Calculated properties

Q: What does PET-OMAD-S (machine-learned potential) give for Pb4SnTe5 (I4/mmm) (remark: without LO-TO splitting)?
A: The top zone-centre optical mode is 109 cm^-1.

Experiment gives BiSb (R-3m) a density of 8.392 g/cm³ (284.15 K, specific gravity of Bi-Sb alloy).
Task: estimate the DFT (PBE) result for BiSb (R3m).
Answer: D_calc 7.979 g/cm³, mean nearest-neighbour distance 3.031 Å, a-axis length 4.487 Å, unit-cell edge length c 11.84 Å and smallest separation between any bismuth atom and another atom 3.031 Å

Q: What does DFT (PBEsol) give for BaCo2CN (Fmmm) (+1.5% biaxial strain in the (001) plane)?
A: The computed VBM–CBM gap is 0.00 eV.

Q: What does PET-OMAD-S (machine-learned potential) give for Sn2SbAuSe5 (P3m1)?
A: The wavenumber of the lowest-lying optical phonon at the Brillouin zone centre (negative if imaginary) is 32.25 cm^-1.

Task: estimate the TPSS result for PtNi5 (P2/m) (+2.25% uniaxial strain along [010]).
Answer: density of states N(E) averaged over approximately E_F ± 0.2 eV 1.486 states/eV per atom, spin polarization near the Fermi level -73.02 % and maximum spin magnetic moment on a single atom 0.732 μ_B

Task: estimate the DFT (PBE) result for PbSi (P6_3mc).
Answer: D_calc 6.320 g/cm³, mean nearest-neighbour distance 2.714 Å, a-axis length 4.431 Å, unit-cell edge length c 7.271 Å and smallest separation between any lead atom and another atom 2.714 Å

Task: estimate the DFT (PBE) result for Sr2CaTa3O9 (Cmmm).
Answer: computed VBM–CBM gap 0.00 eV

Task: estimate the DFT (PBE) result for HfTaZr2Si4 (Pmmm).
Answer: volume 17.5 Å3/atom